Computed values

Crystal & Space group & System & Method & Remark & Result \\
\hline
willemite-II silicon nitride & - & - & PBE & doubtful: it includes the strain energy of another functional's geometry & energy difference ΔE with respect to the P63/m phase 99.21 meV per atom \\
Na2SnSe3 & P-1 & - & PBE & doubtful: it includes the strain energy of another functional's geometry & E$_{f}$ -0.75 eV atom⁻¹ \\
α-Bi$_{2}$SeO$_{5}$ & - & -4.5% biaxial strain in the (100) plane & r²SCAN+D3(BJ) & doubtful & energy relative to the unstrained structure 24.06 meV per atom \\
Al$_{2}$TaNbO$_{8}$ & #8 & - & MACE-MPA-0+D3(BJ) (machine-learned potential) & without LO-TO splitting & top zone-centre optical mode 904 cm^-1 \\
KTlI2 & P-3m1 & - & MACE-MPA-0 (machine-learned potential) & - & lowest zone-center optical phonon frequency (negative if imaginary) 29.59 cm^-1 \\
Au$_{7}$Ag$_{3}$Sn$_{2}$Bi$_{3}$ & #156 & at 3 GPa & PBEsol & - & density of states within about 0.4 eV of the Fermi energy 0.348 states/eV per atom \\
MgZnO2 & R-3m & - & rigid-ion Morse (force field) & - & Voigt–Reuss–Hill shear modulus 106.8 GPa; Hill-averaged Young's modulus 267.1 GPa; E − E(Cmmm, form 1) -122.0 meV per atom \\
K$_{2}$S$_{3}$ (potassium trisulfide) & #36 & +3% biaxial strain in the (001) plane & LDA & - & computed energy band gap 1.16 eV \\